| compound | symmetry | theory | remark | result |
|---|---|---|---|---|
| half-Heusler HfCoSb | - | r2SCAN | - | powder d_eff 26.5 pm/V; maximum second-order NLO coefficient d for co-polarized fundamental and SH waves 36.2 pm/V; index of refraction 4.034; Miller coefficient 0.007 pm/V |
| ErNiBC | P4/nmm, #129 | r2SCAN + SOC | The undoped crystal's own electrons and holes change the coefficient by 10 μV/K or more up to 10²¹ per cm³ at 300 K, up to 10²¹ at 600 K and up to 10²¹ at 900 K, and the second set's often at heavier doping and lower temperature too. Those values, of which some even have their sign reversed, hang on the overlap, and on giving electrons and holes the same relaxation time. r2SCAN can close a real gap | conductivity-to-relaxation-time ratio (undoped, a direction, 300 K) 260 ×10¹⁸ per Ω m s; conductivity-to-relaxation-time ratio (undoped, a direction, 600 K) 250 ×10¹⁸ per Ω m s; conductivity-to-relaxation-time ratio (undoped, a direction, 900 K) 250 ×10¹⁸ per Ω m s; undoped electrical conductivity over relaxation time along the c axis at 300 K 260 ×10¹⁸ per Ω m s; undoped electrical conductivity over relaxation time along the c axis at 600 K 250 ×10¹⁸ per Ω m s; undoped electrical conductivity over relaxation time along the c axis at 900 K 250 ×10¹⁸ per Ω m s |
| Ba2B2O5 | P21/c, #14 | r2SCAN | without LO-TO splitting | highest-frequency Γ mode without LO–TO splitting 1364 cm^-1 |
| Sr2EuSbO6 | P21/c | r2SCAN | - | average volume per atom 14.4 Å^3/atom |